Calculated properties

According to TASK, oxygen vacancy (V_O) in the vicinity of the SiO₂/Si(110) interface (0.6 Å into the amorphous SiO2 from interface 2, at a site bonded to 2 Si) (remark: one site in one model; one charge is only metastable; the same calculation in HSE06 missed its lab check) has a (+1/0) charge transition level above the Si VBM of -2.80 eV.